monoclinic H3 O2 in C2/c by HSE06 with spin-orbit coupling → valence-band-edge valley splitting calculated with HSE06 0.000 meV, Rashba character of the spin texture around the conduction band minimum in HSE06 0.00 %, HSE06 Rashba fraction of the VBM spin texture 0.00 %
orthorhombic tritantalum pentanitride by r2SCAN meta-GGA → r2SCAN-calculated ε<sub>inf</sub> 9.41
B20 iron monogermanide by r2SCAN meta-GGA → flat-surface solar absorptance 48 %, visible light transmittance of a film 10 nm thick 21 %, −ε<sub>1</sub>/ε<sub>2</sub> at 633 nm 0.00, power reflection coefficient at 633 nm 51 %, CIELAB a* − b* 0.0
(1 0 0) monoclinic Cl4 N3 Sb1 surface in P2<sub>1</sub>/c by r2SCAN+rVV10 → E<sub>surf</sub> 0.1 J/m2